Calculated properties

According to r²SCAN+rVV10, TiNbTe4 (space group P2/m) has a number of 5p electrons per tellurium atom in filled states of 4.3 and a DOS-weighted average of E − E_F over occupied Te 5p states of -2.99 eV.

According to r²SCAN+rVV10, InSbTe2 (space group R3m) has an elastic constant C11 of 48.5 GPa, an elastic constant C12 of 18.6 GPa, an elastic constant C13 of 16.3 GPa, an elastic constant C33 of 40.0 GPa, an elastic constant C44 of 15.9 GPa and an elastic constant C14 of -3.6 GPa.

According to r2SCAN, Ag2MoI4O14 (space group C2/c) has a m_h* along b of 3.7 m0, an effective hole mass parallel to a of 3.9 m0 and a hole effective mass m_h* normal to the (001) plane of 20 m0.

At the r²SCAN+rVV10 level, MoAt3 (space group P63/mcm) shows a magnetic moment per atom of 0.00 Bohr magnetons per atom.

At the r2SCAN level, CoNi4Ga5 (space group P4/mmm) shows a L* (CIELAB colour) of 70, an a* of -2, a CIELAB b* of -1 and a chroma in the CIE L*a*b* colour space of 2.

According to r2SCAN, ZrPt9Zn2 (space group P4/mmm) has a Zn quadrupolar coupling constant C_Q (absolute value) of 0.729 MHz and a frequency of the uppermost Zn NQR line of 0.219 MHz.

At the r2SCAN level, V2CoGa (space group P4/mmm) shows a number of 3d electrons per vanadium atom in filled states of 4.0, a DOS-weighted average of E − E_F over occupied V 3d states of -1.68 eV, a number of 3d electrons per cobalt atom in filled states of 7.7, a DOS-weighted average of E − E_F over occupied Co 3d states of -2.54 eV, a number of 4s electrons per gallium atom in filled states of 1.2 and a DOS-weighted average of E − E_F over occupied Ga 4s states of -7.45 eV.

At the r2SCAN level, LaAgGa (space group Pmma) shows a number of 4s electrons per gallium atom in filled states of 1.1, a DOS-weighted average of E − E_F over occupied Ga 4s states of -6.49 eV, a number of 4p electrons per gallium atom in filled states of 2.2 and a DOS-weighted average of E − E_F over occupied Ga 4p states of -2.14 eV.

According to r2SCAN, CaMg5 (space group P6/mmm) has a density of electronic states at ε_F of 0.52 per eV per atom.

According to r²SCAN+U, Sr3CoNbO7 (space group P1) has a cell volume per atom of 13.6 Å³ per atom.

According to r²SCAN+U, K11LiMn4O16 (space group I-42m) has a ⟨V_Bader⟩(K) of 19.6 Å³, a ⟨V_Bader⟩(Li) of 2.9 Å³, a ⟨V_Bader⟩(Mn) of 7.8 Å³ and a ⟨V_Bader⟩(O) of 17.7 Å³.

According to r2SCAN, LaMg4Pd (space group Pmma) has an EFG tensor eigenvalue V_zz for La of 3.99 ×10²¹ V/m², a η of the EFG at La of 0.80, a La quadrupolar coupling constant C_Q (absolute value) of 19.9 MHz, a frequency of the uppermost La NQR line of 3.97 MHz, an EFG tensor eigenvalue V_zz for Pd of 5.85 ×10²¹ V/m² and a η of the EFG at Pd of 0.76.

According to r2SCAN, TaNi5Zn4 (space group P4/mmm) has a density of electronic states at ε_F of 0.42 per eV per atom.

At the r2SCAN level, Ag4Au3Sn (space group Immm) shows an interband ε_2 at 0.5 eV of 56, an interband ε_2 at 0.75 eV of 51, an interband ε_2 at 1 eV of 37, an interband ε_2 at 1.25 eV of 26, an interband ε_2 at 1.5 eV of 19 and an interband ε_2 at 2 eV of 7.8.

At the r2SCAN level, VMnRu2 (space group P4/mmm) shows a compression modulus of 240 GPa.

According to r2SCAN, ordered Zr2Sn0.5Si0.5C (space group P-6m2) has an elastic constant C11 of 257 GPa, an elastic constant C12 of 73.3 GPa, an elastic constant C13 of 99.4 GPa, an elastic constant C33 of 269 GPa and an elastic constant C44 of 105 GPa.

At the r²SCAN + SOC level, Cu2ZrTeS2 (space group C2/m) shows an electronic band gap at the r2SCAN+SOC level of 0.25 eV.

According to r2SCAN, Ba2Sr5 (space group C2/m) has a number of 5p electrons per barium atom in filled states of 6.0 and a DOS-weighted average of E − E_F over occupied Ba 5p states of -14.62 eV.

According to r²SCAN+rVV10, Ta2PtS5 (space group Cmcm) has a nearest-neighbour Pt–S distance of 2.37 angstrom and a nearest-neighbour Ta–S distance of 2.46 angstrom.

At the r2SCAN level, LaMg8Pd4 (space group I4/mmm) shows a nearest-neighbour Mg–Pd distance of 2.77 angstrom and a nearest-neighbour La–Mg distance of 3.21 angstrom.

According to r2SCAN, Cr3Si4 (space group I4/mmm) has a mean net atomic charge of Cr from Bader analysis of 0.33 e and a mean net atomic charge of Si from Bader analysis of -0.25 e.

According to r2SCAN, Sillén-type BaBiO2Br (space group Cmcm) has an energy separation between the two highest valence bands of 0.48 eV.

At the r²SCAN+rVV10 level, In4Bi5 (space group C2/m) shows a free-carrier plasma energy without interband screening of 6.77 eV, a minimum unscreened plasma energy over polarizations of 6.08 eV, a lowest plasmon excitation energy of 12.80 eV, a Q_LSP (−ε′/ε″) at 633 nm of 2.7, an opaque-surface solar absorptance α_sol of 11 % and a T_lum (film thickness 10 nm) of 20 %.

According to r²SCAN+rVV10, Y4Bi3Te (space group I4/mmm) has a density of electronic states at ε_F of 0.25 per eV per atom.

At the r2SCAN level, Cu2GaSe3 (space group Imm2) shows an E_f of -0.46 eV/atom.

According to r²SCAN+U+rVV10, ordered Rb0.5Li0.5FeI4 (space group P-3) has a m_e* in the ab plane of 8.6 m0 and an electron effective mass along [001] of 27 m0.

At the r2SCAN level, La2RhAu3Ge4 (space group P-4m2) shows a number of 5d electrons per lanthanum atom in filled states of 2.1, a DOS-weighted average of E − E_F over occupied La 5d states of -2.70 eV, a number of 4f electrons per lanthanum atom in filled states of 0.2, a DOS-weighted average of E − E_F over occupied La 4f states of -2.00 eV, a number of 4d electrons per rhodium atom in filled states of 8.4 and a DOS-weighted average of E − E_F over occupied Rh 4d states of -2.27 eV.

At the r2SCAN level, CsBC2F8 (space group P21/m) shows a mean net atomic charge of Cs from Bader analysis of 0.97 e, a mean net atomic charge of B from Bader analysis of 2.30 e, a mean net atomic charge of C from Bader analysis of 1.28 e and a mean net atomic charge of F from Bader analysis of -0.73 e.

At the r2SCAN level, La2Pd6Sb (space group C2/m) shows an elastic constant C46 of -6.0 GPa.

According to r2SCAN, Ca3Zr3WN8 (space group R-3m) has a nearest-neighbour W–N distance of 2.06 angstrom, a nearest-neighbour Zr–N distance of 2.22 angstrom and a nearest-neighbour Ca–N distance of 2.46 angstrom.

According to r2SCAN, LaScNi2Si4 (space group Amm2) has a σ_abs/V for a small spherical nanoparticle in water at λ = 400–700 nm of 15 μm²/μm³ and a σ_abs/V for a small spherical nanoparticle in water at λ = 700–1350 nm of 6.8 μm²/μm³.

At the r2SCAN level, ThPd2Si2 (space group I4/mmm) shows a ρλ along the worst axis of 15.8 ×10⁻¹⁶ Ω m².